DFT results

PbTiO3 (R3m), +2% uniaxial strain along [0001] by MACE-MPA-0 (machine-learned potential) => strain energy 2.569 meV atom⁻¹, uniaxial stress (tension positive) 3.111 GPa
CaCdGeP2 (P63mc), +2% uniaxial strain along [11-20] by DFT (PBE) => strain energy 2.245 meV atom⁻¹, uniaxial stress (tension positive) 1.485 GPa
Ti2InC (P63/mmc, no. 194), +2.25% uniaxial strain parallel to [11-20] by PET-MAD-S 1.6 (machine-learned potential) => strain energy 5.289 meV atom⁻¹, uniaxial stress (tension positive) 5.069 GPa
SnSi3Ge4 (Amm2, no. 38), -1.2% (010) biaxial strain by MACE-MPA-0 (machine-learned potential) => strain energy 2.635 meV atom⁻¹, mean in-plane stress (negative in compression) -1.526 GPa
LiCaGa (P-6m2, no. 187), -2.4% biaxial (0001) strain at constant perpendicular cell length by DFT (PBEsol) (remark: doubtful) => strain energy 7.728 meV atom⁻¹
Zr3Si5C8 (P3m1, no. 156), +2% uniaxial strain parallel to [0001] by SevenNet-l3i5 (machine-learned potential) => strain energy 3.709 meV atom⁻¹, uniaxial stress (tension positive) 4.632 GPa
CdHgSSe (P3m1, no. 156), -0.75% uniaxial strain parallel to [11-20] by PET-OMat-S (machine-learned potential) => strain energy 0.203 meV atom⁻¹, uniaxial stress (tension positive) -0.314 GPa
Mg3Hf2O7 (Cmc21), +1.5% biaxial strain in the (001) plane by MACE-MPA-0 (machine-learned potential) => strain energy 4.500 meV atom⁻¹, mean in-plane stress (negative in compression) 4.100 GPa
Mo4S7Se (Cm, no. 8), +1% uniaxial strain parallel to [010] by GFN1-xTB (tight binding) (remark: doubtful: it relaxed to a cell whose proportions differ from the given one's by over 8%) => strain energy 0.744 meV atom⁻¹, uniaxial stress (tension positive) 1.290 GPa
W2MoS3Se3, two-dimensional structure, uniaxial strain εyy = +2.4%, y in-plane and ⊥ shortest lattice vector by Stillinger-Weber (force field) => strain energy 5.901 meV atom⁻¹, 2D uniaxial stress σ (positive in tension) 2.619 N/m
beta-Co, -1.5% uniaxial strain parallel to [110] by EAM (force field) => strain energy 2.028 meV atom⁻¹, uniaxial stress (tension positive) -3.971 GPa
IrPtGeSi (Pm, no. 6), +3.6% biaxial (001) strain at constant perpendicular cell length by PET-OMAD-S (machine-learned potential) => strain energy 48.86 meV atom⁻¹, mean in-plane stress (negative in compression) 13.11 GPa
CoPt3Ni2 (C2/m), -1.5% biaxial strain in the (001) plane by SevenNet-l3i5 (machine-learned potential) => strain energy 4.660 meV atom⁻¹, mean in-plane stress (negative in compression) -3.755 GPa
CsCl-type CsBr (Pm-3m), +2.4% biaxial strain in the (110) plane by PET-OMAD-S (machine-learned potential) => strain energy 3.616 meV atom⁻¹, mean in-plane stress (negative in compression) 0.607 GPa
NiAs-type MnSb (P63/mmc), +1% biaxial strain in the (0001) plane by SevenNet-0 (machine-learned potential) => strain energy 1.245 meV atom⁻¹, mean in-plane stress (negative in compression) 0.983 GPa
BiScO3 (R3c), -1.5% biaxial strain in the (0001) plane by DFT (PBE) => strain energy 5.589 meV atom⁻¹, mean in-plane stress (negative in compression) -4.313 GPa